Simulation summary

G₀W₀@r2SCAN gives beta-Ca₃Al₂N₄ a calculated difference between the direct and fundamental G0W0 band gaps without excitonic effects of 0.00 eV.
G₀W₀@r2SCAN predicts that tetragonal Ba₄Zr₃O₁₀ (space group I4/mmm) has a calculated difference between the direct and fundamental G0W0 band gaps without excitonic effects of 0.23 eV.
G₀W₀@r2SCAN gives Rb2PdO2 (space group Immm) a calculated difference between the direct and fundamental G0W0 band gaps without excitonic effects of 0.23 eV.
G₀W₀@r2SCAN predicts that rhombohedral BaHgO₂ (space group R3̄m) has a calculated difference between the direct and fundamental G0W0 band gaps without excitonic effects of 0.08 eV.
G₀W₀@r2SCAN predicts that orthorhombic InAl₂N₃ (space group Cmc2₁) has a calculated difference between the direct and fundamental G0W0 band gaps without excitonic effects of 0.00 eV.
G₀W₀@r2SCAN gives cubic ordered In₁.₅Ga₀.₅O₃ (space group Ia3̄) a calculated difference between the direct and fundamental G0W0 band gaps without excitonic effects of 0.08 eV.
G₀W₀@r2SCAN gives rhombohedral CdAlSbS (space group R3m) a calculated difference between the direct and fundamental G0W0 band gaps without excitonic effects of 0.00 eV.
G₀W₀@r2SCAN predicts that NaInGeSe4 (space group P21/c) has a calculated difference between the direct and fundamental G0W0 band gaps without excitonic effects of 0.00 eV.
G₀W₀@r2SCAN gives tetragonal In₂GeS (space group I4̄2d) a calculated difference between the direct and fundamental G0W0 band gaps without excitonic effects of 0.00 eV.
G₀W₀@r2SCAN predicts that rhombohedral Ba₃Mo₂O₉ (space group R3̄c) has a calculated difference between the direct and fundamental G0W0 band gaps without excitonic effects of 0.04 eV.
G₀W₀@r2SCAN gives beta′-molybdenum trioxide (space group P2₁/c) a calculated difference between the direct and fundamental G0W0 band gaps without excitonic effects of 0.00 eV.